tetragonal (P42/nmc) ZrO2 with Tb on 18.8% of the cation sites and compensating vacancies on 4.69% of the O sites, stress-free, one quasi-random Zr26Tb6O61 cell by DFT (LDA) (remark: the same calculation in r2SCAN+rVV10 missed its lab check; the tetragonal cell is distorted, and is tetragonal only on average; nearer to cubic than to tetragonal) → mean static dielectric constant at fixed strain 31.3, lowest principal static κ at fixed strain 29.0, intermediate principal component of the static permittivity tensor (clamped) 30.8, largest principal low-frequency dielectric constant, clamped (fixed strain) 34.0